DFT results

r²SCAN+rVV10 predicts that ZnBeTe2 (I-42d) has an energy of formation of -0.49 eV/atom.